Compound & Symmetry & Functional & Average distance from Lu to the nearest atom [Å] \\
\hline
Y3LuSc4In4O2 & Amm2 & r2SCAN & 2.546 \\